Calculated properties

With HSE, we obtain for neutral antisite Ge on the Ti sublattice (site 3 of 3) in Ti₃GeO₈ [No. 3] (calculated in a cell of 24 atoms) a calculated widest gap near the Fermi level of 3.808 eV and a calculated gap between filled and empty levels of 3.808 eV.

With GGA-PBEsol, we obtain for Cu substituting for Mg (6-fold site) in Mg2Mo3O8 [P63mc] (1 in 4) (remark: doubtful: a label or description may not fit the structure that was computed) a density of states within about 0.4 eV of the Fermi level of 0.292 states/eV per atom.

With GGA-PBEsol, we obtain for RbNa4I5 [C2/m] (remark: without LO-TO splitting) a top optical phonon of 153 cm⁻¹.

With DD-r2SCANH, we obtain for RaB₂PbO₆ [No. 148] a calculated widest gap near the Fermi level of 4.776 eV and a calculated gap between filled and empty levels of 4.776 eV.

Calculations on Pt-site Co in MgLaPtGe₂ [No. 119] (on 1 of 5 sublattice sites) with r2SCAN+rVV10 yield a substitution energy of 1.99 eV.

Calculations on SrCaMg₂Co₂Ga₄ [No. 123] with HSE yield a calculated band gap of 0.00 eV.

Calculations on a slab model of the (112̄0) surface of TiV₂C₂ (~7 Å thick, indexed on the ordered crystal's axes) with GGA-PBEsol yield a density of states within about 0.2 eV of the Fermi level of 0.675 states/eV per atom.

With optPBE-vdW, we obtain for Ti₈In₁₉Hg [No. 65] (remark: doubtful: the average over energy may be far from the value at the Fermi level itself, and can even change the other way) a density of states within about 0.4 eV of the Fermi level of 0.721 states/eV per atom.

Calculations on CaCu₈Zn₄ [No. 12] with LDA yield a density of states within about 0.4 eV of the Fermi level of 0.348 states/eV per atom.

With r2SCAN+rVV10, we obtain for Ti₂Mn₂Co₂SnGe [No. 115] a volume of 12.7 Å³ per atom.

Calculations on a neutral H interstitial in ZnBi2MnO6 [R3] (30-atom cell, from the pure elements) with r²SCAN yield a defect formation energy of 0.34 eV.

With rVV10, we obtain for Nb2VS6 [Cm] a volume of 19.5 Å³ per atom.

With r²SCAN, we obtain for ScGa₂CrO₆ [No. 146] (remark: doubtful) a hole mass (harmonic mean over directions) of 3.462 m_e.

With GGA-PBEsol, we obtain for Cd substituting for Y in BaYF5 [C2/c] (1 in 4) a net spin moment of the cell of 1 μB and a largest spin moment on one atom of 0.133 μB.

Calculations on the (110) surface of Sc5Ir4In [P4/mmm] (4.4 Å film) with vdW-DF2 (remark: doubtful: it includes the strain energy of another functional's geometry) yield a surface energy of 1.14 J/m².

With r²SCAN, we obtain for the (100) surface of Sr2CuCrO3S [P4/nmm] (5.8 Å film) a surface energy of 1.03 J/m².

Calculations on Co-site Fe in CoPd₂Al₃ [No. 123] (on 1 of 4 sublattice sites) with GGA-PBEsol yield a substitution energy of 0.25 eV.

Calculations on Ti3Ta2NbRu6 [P4mm] with GGA-PBEsol yield a density of states within about 0.4 eV of the Fermi level of 1.010 states/eV per atom.

Calculations on a neutral Ba vacancy in Ba2Sr7 [P-31m] (27-atom cell) with r²SCAN (remark: doubtful: the moment doesn't fit the electron count, so bands are partly filled on this k-mesh) yield a net spin moment of the cell of 8.5 μB and a largest spin moment on one atom of 0.402 μB.

Calculations on Ta-site Bi in Ta₂GaC MAX phase [No. 194] (on 1 of 16 sublattice sites) with optB88-vdW yield a density of states within about 0.4 eV of the Fermi level of 0.373 states/eV per atom.

Calculations on the (11-20) surface of ZnTiF6 [R-3] (13.3 Å film) with HISS yield a calculated smallest direct gap of 5.035 eV.

With r²SCAN, we obtain for the KTiS₂ (112̄0) surface [No. 160] (7.1 Å thick) a mean distance to the nearest neighbour of 2.536 Å, a distance between the film's outermost nuclei of 7.982 Å and a shortest distance between two atoms of 2.314 Å.

With PET-OMat-S (machine-learned potential), we obtain for Al₅NP₃As [No. 44] an energy of formation of -0.59 eV per atom.

With evGW0@r2SCAN, we obtain for Pb2GeBr6 [P-31m] a calculated band gap of 3.40 eV.

With r2SCAN+SOC, we obtain for In-site Cd in Pt₇In [No. 225] (on 1 of 8 sublattice sites) a density of states within about 0.4 eV of the Fermi level of 0.983 states/eV per atom.

With HSE, we obtain for Y2Ni4Ge3Si [P-4m2] a density of states within about 0.4 eV of the Fermi level of 0.396 states/eV per atom.

Calculations on a neutral In vacancy in In₂GaP₂As [No. 164] (calculated in a cell of 24 atoms) with GGA-PBEsol yield a mean outward shift of the defect site's first shell of neighbours of -0.062 Å and a largest shift of a host atom of 0.416 Å.

Calculations on Sb-site Mo (site 2 of 2) in La₈Sb₅Te [No. 82] (on 1 of 10 sublattice sites) with r²SCAN yield a density of states within about 0.4 eV of the Fermi level of 0.831 states/eV per atom.

Calculations on N-site C in Ba₃CrN₃ [No. 176] (on 1 of 12 sublattice sites) with HSE yield a density of states within about 0.4 eV of the Fermi level of 0.065 states/eV per atom, a spin polarisation near the Fermi level of -11.03 %, a net spin moment of the cell of 0.997 μB and a largest spin moment on one atom of 0.029 μB.

Calculations on Cs₄TlCl₅ [No. 79] with MACE-MPA-0 (machine-learned potential) yield a volume of 42.3 Å³ per atom.

With HSE06+D3, we obtain for HfZrTiSe₆ [No. 149] a volume of 24.6 Å³ per atom.

Calculations on Sn-site Bi (site 1 of 2) in MgPbSn₂Te₄ [No. 10] (on 1 of 8 sublattice sites) with GGA-PBEsol yield a calculated gap between filled and empty levels of 0.000 eV.